Computed values

N on O's site near the interface of amorphous SiO2 on amorphous InGaZnO4, 1.1 Å into the amorphous InGaZnO4 from interface 2 | HISS (remark: one site in one model; a metastable level in HSE06; the glass itself may hold the carrier; includes a wider rearrangement of the stack; the same calculation in HSE06 missed its lab check) | +3/+2 CTL referenced to the VBM of amorphous InGaZnO<sub>4</sub> 0.32 eV
Ga vacancy plus added H near the amorphous HfO<sub>2</sub>/amorphous InGaZnO<sub>4</sub> interface, 1.0 Å from interface 1 on the amorphous InGaZnO<sub>4</sub> side | HISS (remark: one site in one model; the glass itself may hold the carrier; the defect moves or rebonds away from this site; includes a wider rearrangement of the stack; the same calculation in HSE06 missed its lab check) | 0/-2 CTL referenced to the VBM of amorphous InGaZnO<sub>4</sub> 3.08 eV